* Au$_2$O$_3$(010) surface (Fdd2), film 9.6 angstroms in thickness: DFT (PBE) (remark: doubtful: it includes the strain energy of another functional's geometry) surface energy 1.3 J/m²
* Ga$_3$Al$_2$InN$_6$ (P31m): r2SCAN meta-GGA bulk modulus 191 GPa
* LaPd$_2$As$_2$ (I4/mmm), Au$_{\mathrm{Pd}}$, 1-in-10 replacement: DFT (PBE) lattice constant a 4.342 Å, lattice constant c 10.67 Å, mean distance from the doped site to its 4 nearest neighbours 2.657 Å, change in volume per atom 1.100 %
* omega-phase Ti(10$\bar{1}$0) surface, film 12.9 angstroms in thickness: EAM (force field) surface energy 1.3 J/m² [lab value: Ti (phase not stated): mean surface energy = 1.69 J/m² (at the melting point)]
* MoSeS (C2/m), Te$_{\mathrm{S}}$ (site 2 of 2), 1-in-8 replacement: PET-OMAD-S (machine-learned potential) (remark: doubtful: it includes the strain energy of another functional's geometry) substitution energy 1.2 eV
* TiPdGe (P$\bar{6}$2m), Sn$_{\mathrm{Ge}}$ (next to 6 Pd and 3 Ti), 1-in-9 replacement: PET-OMAD-S (machine-learned potential) substitution energy 0.8 eV
* SiO2 (P21), (100) surface, 13.1 Å film: DFT (PBE) electron affinity 4.7 eV [lab value: SiO2 (amorphous): electron affinity = 0.9 eV (298 K)]
* TiWGe$_2$Si$_2$ (F222), vanadium on the Ti site, doped with 16.7% vanadium: DFT (PBEsol) lattice constant a 4.718 Å, lattice constant b 8.367 Å, lattice constant c 8.669 Å, mean distance from the doped site to its 14 nearest neighbours 2.832 Å, change in volume per atom -0.476 %